Calculated properties

bare, unpassivated (110) RuAl, surface Ru atom (bonded to 6 Al and 4 Ru, and to 2 Cl of the adsorbate; 0.2 Å above the adsorbate-free surface's top heavy atom) beside reacted InCl3 (split into ClIn (on Ru) and 2 × Cl (on Al and Ru)), coverage 1.00 per nm² by r2SCAN ΔSCF on r2SCAN+rVV10 geometries (remark: its lab check passed, but had no case like this; its calibration, in a metal, may not carry over; other products may be lower) => binding energy of the Ru 3d5/2 photoemission line (zero at the Fermi level, calibrated using one measured line) 278.87 eV
amorphous Ga2O3, O atom (neighbours Ga at 1.83 Å (which has 4 O), Ga at 1.90 Å (5 O), Ga at 1.99 Å (5 O)), defect-free, quenched sample 2, 1 eV broadening, energy scale calibrated to ZnO's measured peak by r2SCAN with a full core hole (remark: not checked against measurements; a learned potential made the glass) => O K-edge σ_abs at peak 1 of 2 1.03 Mb, O K-edge XAS peak cross-section (peak 2 of 2) 1.30 Mb
bare W(110), pentakis(dimethylamido)tantalum adsorbed on a full inhibitor layer of acetylacetone (enol) (bound by Hacac → C5H7O2* + ½ H2; 2.7 per nm²), 1.48 nm² cell by rev-vdW-DF2//r2SCAN+rVV10 (remark: not checked against measurements) => energy change on adsorption of the intact molecule (negative if bound) -0.66 eV
uncovered (111) face of CoSi2 with a terminal silicon–cobalt–silicon trilayer, C atom (bonded to 3 H and N; one of 4 alike) of intact adsorbed Hf(NEtMe)4, coverage 0.91 per nm² by PBEsol ΔSCF on r2SCAN+rVV10 geometries (remark: its lab check passed, but had no case like this) => binding energy of the C 1s photoemission line (zero at the Fermi level, calibrated using one measured line) 285.37 eV
gaseous IrCl(CO)3, name: tricarbonylchloroiridium by ωB97X-D3(BJ) => iridium–chlorine distance 2.324 Å, length of the shortest bond between central Ir and ligand C 1.864 Å, largest Ir–C separation between centre and ligand 1.948 Å, θ_min(C–Ir–C) 92 degrees, widest angle at iridium between two Ir–C bonds 176 degrees, min ∠C-Ir-Cl 88 degrees
H/Si(001)-(2×1) with one C atom at the nearest like surface site not directly bonded to the active site, reaction H* + H* → H2(g) (recombinative desorption) at the two atoms of one dimer (Si-H and Si-H), 2.36 nm² cell by transition-state theory on HSE06-D3(BJ)//r2SCAN+rVV10 (remark: r2SCAN+rVV10 missed its lab check on barriers) => log10 k (k in s⁻¹) at 400 °C -5.8, log10 k (k in s⁻¹) at 600 °C -1.4, log10 k (k in s⁻¹) at 800 °C 1.4, log10 k (k in s⁻¹) at 1000 °C 3.3
ZrO2:Al (6.25 cat%) in the monoclinic P21/c phase with compensating V_O on 1.56% of sites, stress-free, one quasi-random Zr30Al2O63 cell by r2SCAN+rVV10 => orientationally averaged static dielectric constant, clamped cell 19.0, lowest principal static dielectric constant at constant strain 16.0, intermediate principal component of the static permittivity tensor (clamped) 19.5, largest principal static relative permittivity ε^S 21.5
*Al(CH3CH(CH2)CH3)(acac) → *Al(acac) + *CH3CH(CH2)CH3 over RhAl(110) (Al/Rh termination, acac = acetylacetonate), acac: acetylacetonate by rev-vdW-DF2 => Al-C separation at the saddle point for the dissociating bond 3.41 Å, modulus of the imaginary harmonic frequency of the transition structure on a rigid slab 13 cm⁻¹, net Bader charge of the adsorbate at the transition state 0.67 e, ZPE difference between transition state and initial state -0.01 eV
densified SiO2 glass, one H2 molecule, at one cell's bottleneck, in a ring of 10 Si and 10 O atoms, centred 2.13 Å from the nearest atom of the undisturbed glass, closest contact H to O 2.19 Å by rev-vdW-DF2 on r2SCAN+rVV10 geometries (remark: not checked against measurements; the glass is a bond-switching model) => permeation activation energy E_P (maximum along the most favorable pathway through the glass, measured from the free gas) 0.56 eV, energy barrier for diffusion along the easiest path through the glass (highest point minus lowest-energy site) 0.72 eV
CH3CHC* → CH2CHC* + H* on Ir(211) by rev-vdW-DF2 (remark: this method missed its lab check) => transition-state energy relative to the adsorbed reactant 0.45 eV
a-InZnO (In:Zn = 1:2), Zn atom (bonded to 4 O; 3.58 Å from the defect) at interstitial H (charge -1; as a hydroxyl; nearest metals Zn at 2.5 Å, Zn at 2.5 Å, In at 2.5 Å, Zn at 2.6 Å and Zn at 2.8 Å) by r2SCAN (remark: such values missed their lab check; a learned potential made the glass; metals trap two of the electrons, and in HSE06 such forms are almost never as stable as charge +1) => zinc-67 quadrupolar coupling C_Q 36.9 MHz, EFG tensor asymmetry 0.44
amorphous indium gallium zinc oxide with an atomic ratio of In:Ga:Zn = 3:2:1, Ga atom (bonded to 5 O at 1.83 to 2.16 Å), defect-free, quenched sample 1 by HSE06 on r2SCAN geometries (remark: such values missed their lab check; a learned potential made the glass; the sign means little, as η is near 1) => C_Q(⁷¹Ga) 17.8 MHz
the gas-phase dissociative electron attachment e⁻ + Rh(acac)2 → Rh(acac) + acac⁻, acac: acetylacetonato by B2GP-PLYP-D3(BJ)//ωB97X-D3(BJ) (remark: not checked against measurements; a ground state's spin is unsure) => reaction threshold energy from thermochemistry at 0 K 1.38 eV
bare Cu(111) surface, reaction Ru(dmbd)(CO)3 → Ru(dmbd)(CO)2* + CO* (Ru(dmbd)(CO)3 = tricarbonyl(2,3-dimethylbutadiene)ruthenium) at a full inhibitor layer of butylphosphonic acid (bound by BuPO3H2 → PC4H10O3* + ½ H2; 5.4 per nm²), 1.48 nm² cell, gas at 10 Pa by transition-state theory on optB88-vdW//r2SCAN+rVV10 (remark: not checked against measurements; a surface atom is drawn up, over an unknown barrier; from a constrained structure, not a true saddle; the inhibitors move aside, over an unknown barrier; with estimated vibrations) => log10 of the rate constant from the adsorbed state in s⁻¹ at 250 °C -24.1
amorphous phase of InGaZnO4 (3 K/ps quench), Zn atom (bonded to 4 O; 3.98 Å from the defect) at interstitial H (charge -1; as H on metal; nearest metals In at 1.8 Å, Zn at 1.9 Å, Zn at 2.1 Å, Zn at 2.3 Å and In at 3.2 Å) by LAK on r2SCAN geometries (remark: such values missed their lab check; a learned potential made the glass; usually not the lowest form at this charge; includes a lasting rearrangement of the glass) => zinc-67 quadrupolar coupling C_Q 14.1 MHz
the gas-phase dissociative electron attachment e⁻ + CF2BrI → CF2Br⁻ + I by ωB97M-V//ωB97X-D3(BJ) (remark: not checked against measurements) => reaction threshold energy from thermochemistry at 0 K -0.31 eV